{"compound": "tetragonal Li₈N₂Te", "space_group": "I4₁md, No. 109", "system": "C_N defect", "method": "r2SCAN with HSE06 band edges", "emission width at 300 K (hole capture at charge -1) [eV]": 0.49}
{"compound": "trigonal Sr₃RhTi₂O₉ (10-10) surface", "space_group": "P-3m1, No. 164", "system": "top layer a half layer of O, then SrTiO, 2 O and SrRhO", "method": "r2SCAN", "work function [eV]": 5.7}
{"compound": "monoclinic gallium oxide (Ga₂O₃)", "space_group": "C2/m, No. 12", "system": "aluminum interstitial migration, β-phase, triply positive", "method": "r2SCAN", "migration barrier (along [0 0 1]) [eV]": 0.75, "upper bound on the migration barrier (in all three dimensions) [eV]": 1.31}
{"compound": "C14 YOs₂ (0001) surface", "space_group": "P6₃/mmc, No. 194", "system": "top layer a half layer of Os, then Y", "method": "r2SCAN", "work function [eV]": 2.6}